At the MACE-MPA-0 (machine-learned potential) level, SrCa5O6 (C2/m) shows a shear modulus (Hill average) of 72.53 GPa, a Young's modulus (Hill average) of 176.6 GPa, a Poisson's ratio (Hill average) of 0.217, a longitudinal speed of sound in a polycrystal of 7.454 km/s, a transverse speed of sound in a polycrystal of 4.478 km/s and an elastic Debye temperature of 602.1 K.